First-principles data

Formula & Space group & Functional & Remark & HfS2–HfTe2 mixing energy (P-3m1 endmembers as reference) [meV per atom] \\
\hline
Hf4Te7S & P3m1 & PET-MAD-S 1.6 (machine-learned potential) & doubtful: it includes the strain energy of another functional's geometry & 6.805 \\
Hf4Te5S3 & Cm & r²SCAN+D3(BJ) & - & 24.81 \\